First-principles data

According to DFT (r2SCAN), Ca2MgNi3N3 (space group P42/mmc) (remark: the magnetic order is undecided) has a largest atomic moment of 0.71 μB, a magnetisation of 0.18 T, a size of the spin polarisation at Fermi level of 16 % and a lead of parallel spins over the best other order of 0.0 meV per magnetic atom.

At the DFT (r2SCAN) level, KIn2Sn2 (space group I4/mmm) shows a shear modulus of 10 GPa and a Young's modulus of 27 GPa.

According to DFT (r2SCAN), AgAlO2 (space group I-42d) has a density of 5.48 g/cm³, an energy above competing phases of 84 meV/atom and a cohesive energy of 5.13 eV/atom.

At the DFT (r2SCAN) level, Sc2NiAs (space group Amm2) shows a formation energy of -1.0 eV per atom.

According to DD-r2SCANH with spin-orbit coupling, NaIOF2 (space group Cmc21) has an excess of the least direct gap over the band gap by DD-r2SCANH of 0.10 eV.

At the DFT (PBE) level, CuAu2TaSe4 (space group P-42m) shows an electron mass in the lightest direction of 0.22 mₑ, an electron mass in the heaviest direction of 0.28 mₑ, a density-of-states mass of the electrons of 0.25 mₑ, an electrons' distance to the next band at their edge of 0.90 eV, an electrons' least distance to the next band, among the states near their edge of 0.83 eV and a hole mass in the lightest direction of 0.39 mₑ.

According to r2SCAN+rVV10 with independent particles and HSE06's gap, BaSr2GeBr2 (space group P-3m1) has an electronic permittivity by independent particles of 8.63, a spread of the onset of absorption between polarisations of 0.19 eV, a limiting solar efficiency of a film 30 nm thick of 12.7 % and an absorption coefficient at 589 nm of 24.05 per μm.

At the r2SCAN+rVV10, averaged at 300 K level, CaIn2Te4 (space group Cccm) shows a mean hole mass of 0.55 mₑ.